Simulation summary

| compound | symmetry | theory | result |
|---|---|---|---|
| TaNi2Ru | I4/mmm | r2SCAN | first-neighbor distance r(Ni–Ni) 2.59 angstrom; shortest Ta–Ru bond length 2.59 angstrom |
| Mo2AlC MAX phase | P6_3/mmc | r2SCAN | calculated electronic band gap 0.00 eV |
| Zn2GaCr3Te8 | R-3m | HSE06 | calculated minimum direct band gap 0.09 eV |
| Rb2BaHg2S4 | C2/m | r2SCAN+rVV10 | shortest Hg–S bond length 2.47 angstrom; shortest Ba–S bond length 3.11 angstrom; shortest Rb–S bond length 3.41 angstrom |
| NiP3O9 | Pccn | r2SCAN+U | max. atomic-sphere spin moment ms 1.15 Bohr magnetons; avg. spin splitting (VBM − 1 eV to VBM) 0.016 eV; mean spin splitting ⟨ΔEs⟩ of the empty bands (lowest 1 eV) 0.13 eV; altermagnetic stabilisation energy, min E_other − min EAM 2.1 meV per magnetic atom |
| Na3Tl3MgCl8 | R-3m | r2SCAN+rVV10 shifted to the HSE06 gap | n⊥c (λ = 589 nm) 1.83; index of refraction along c at a wavelength of 589 nm 1.91 |
| Pd3Pt2Au2 | P-1 | r2SCAN | mean atoms-in-molecules (AIM) charge on Pd 0.11 e; mean atoms-in-molecules (AIM) charge on Pt -0.11 e; mean atoms-in-molecules (AIM) charge on Au -0.05 e |
| Rb2MgPu3O12 | P-1 | r2SCAN+U | ΔEf -2.44 eV per atom |
| Ta2Nb3C4 | C2/m | r2SCAN | plasma energy ħω_p 3.87 eV; rms band velocity at the Fermi level 5.10 ×10⁵ m/s; product of resistivity and mean free path 17.5 ×10⁻¹⁶ Ω m²; plasma frequency along the direction where it is lowest 3.35 eV; ωp,max 4.39 eV; resistivity–mean free path product along the best axis 14.1 ×10⁻¹⁶ Ω m² |
| Ba6PdAu2 | Pnnm | r2SCAN | bulk resistivity times mean free path along the axis where the product is largest 71.1 ×10⁻¹⁶ Ω m² |
| Ba3Sn4P6 | P21/m | r2SCAN+rVV10 shifted to the HSE06 gap | n∞ 3.10; ε∞ 9.58; n(589 nm) 3.81; optical birefringence (λ → ∞) 0.185; birefringence Δn at 589 nm 0.257; photon energy hν at the 1 per micron onset of direct absorption 1.94 eV |
| LaRh5P2 | Immm | r2SCAN | Im ε_inter at ħω = 3 eV 15; Im ε_inter at ħω = 5 eV 7.7 |
| CaYSb | I4/mmm | r2SCAN+rVV10 | saturation magnetic polarisation Js 0.084 T; degree of spin polarisation at the Fermi energy -26 % |
| La2Ni3Ga5 | Ibam | r2SCAN | magnetic moment 0.03 μB/atom |
| L12 MnPd3 | - | r2SCAN | real dielectric function ε1(633 nm) -3.3; imaginary part of the dielectric function at 633 nm 19 |
| CaGd2O4 | Pnma | HSE06 | calculated minimum direct band gap 5.00 eV |
| KHAs2O6 | P2_1/c | HSE06 | calculated electronic band gap 5.12 eV |
| RbDy2CuS4 | Cmcm | r2SCAN | conduction-band density-of-states effective mass 0.87 m_e; conduction-band effective DOS at 300 K 2.1e+19 cm⁻³; energy separation between the two lowest conduction bands 0.00 eV; hole mass 1.1 m_e; hole DOS effective mass 1.3 m_e; VB effective density of states at 300 K 3.9e+19 cm⁻³ |
| YNi2Cu4 | I4/mmm | r2SCAN | Im ε_inter at ħω = 3 eV 13; Im ε_inter at ħω = 5 eV 6.4 |
| Mg4RhCu | P4/mmm | r2SCAN | ⟨V_Bader⟩(Mg) 7.3 Å3; ⟨V_Bader⟩(Rh) 38.3 Å3; ⟨V_Bader⟩(Cu) 35.1 Å3 |
| Ca2Al(OH)6Br·2H2O | P-1 | r2SCAN+rVV10 | ⟨V_Bader⟩(Ca) 11.6 Å3; ⟨V_Bader⟩(Al) 3.2 Å3; ⟨V_Bader⟩(O) 16.7 Å3; ⟨V_Bader⟩(H) 2.9 Å3; ⟨V_Bader⟩(Br) 37.1 Å3 |
| MnIrO4 | Cmmm | r2SCAN+U | shortest Mn–O bond length 1.90 angstrom; shortest Ir–O bond length 1.92 angstrom |
| C14H10CoN6O4 | Cc | HSE06 | calculated electronic band gap 4.09 eV |
| Cs2NaAu3F12 | R-3 | r2SCAN | V/N 18.0 Å³/atom |
| Mg2MnRh3 | Cmmm | r2SCAN | bulk modulus K 141 GPa |
| CaGa4O7 | C2/c | r2SCAN | conduction-band density-of-states effective mass 0.37 m_e; conduction-band effective DOS at 300 K 5.7e+18 cm⁻³; energy separation between the two lowest conduction bands 2.73 eV; hole mass 2.9 m_e; hole DOS effective mass 6.2 m_e; VB effective density of states at 300 K 3.9e+20 cm⁻³ |
| BaMn3(CO3)4 | R32 | HSE06 | calculated electronic band gap 5.29 eV |
| Fe2Ni6Pt | C2/m | r2SCAN | on-site magnetic moment m_Fe 3.15 Bohr magnetons; on-site magnetic moment m_Pt 0.35 Bohr magnetons |
| Ca2PbSnCl8 | P2/m | r2SCAN+rVV10 | ΔEf -2.02 eV per atom |
| Na8EuSn6 | P2_1/m | r2SCAN | first-neighbor distance r(Sn–Sn) 2.83 angstrom; shortest Na–Sn bond length 3.09 angstrom; shortest Eu–Sn bond length 3.46 angstrom |
| Y3CuZn2 | Cmmm | r2SCAN | bulk resistivity times mean free path along the axis where the product is largest 14.7 ×10⁻¹⁶ Ω m² |
| Ba2Pt6InSi | C2/m | r2SCAN | plasma energy ħω_p 2.96 eV; rms band velocity at the Fermi level 4.56 ×10⁵ m/s; product of resistivity and mean free path 28.5 ×10⁻¹⁶ Ω m²; plasma frequency along the direction where it is lowest 2.27 eV; ωp,max 3.45 eV; resistivity–mean free path product along the best axis 23.7 ×10⁻¹⁶ Ω m² |